Calculated properties

PBEsol on r2SCAN geometries predicts that vacancy-mediated migration of tin in Ru₂Al₃ [I4/mmm, #139] (Sn_Ru + V_Ru start, lowest-energy pair with Sn on the Al site, rich limits from the elemental phases or spontaneous vacancy formation, competing phases ignored) (remark: the same calculation in r2SCAN missed its lab check; an upper bound; diffusion in real samples may be far faster) has a diffusion activation energy at the equilibrium vacancy concentration under Ru-rich conditions of 5.43 eV and a diffusion activation energy at the equilibrium vacancy concentration under Al-rich conditions of 3.75 eV. RPBE on r2SCAN geometries gives Cd migration by the vacancy mechanism in Os [P63/mmc] (on Os's site, paired with a vacancy of Os) (remark: the same calculation in r2SCAN missed its lab check on differences between solutes) an activation energy of diffusion with equilibrium vacancies of 5.43 eV and a diffusion activation energy at constant vacancy concentration of 2.35 eV.